Calculations on CoFeSiSn3 [C2, no. 5] with PBEsol yield a DOS near EF (about ±0.4 eV) of 0.752 states/eV per atom, a near-EF spin polarization of -23.05 %, a Hill-averaged shear modulus GH of 66.31 GPa, a polycrystalline Young's modulus (Hill) of 167.9 GPa, a max. Γ phonon freq. (computed cell) of 266.1 1/cm and a mixing energy relative to FeCoSn4 and FeCoSi4 in the I422 structure of 116.1 meV atom⁻¹.
Calculations on Cu3Ni3Sn2 [Fmmm, no. 69] with vdW-DF2 yield an average volume per atom of 15.1 A^3/atom.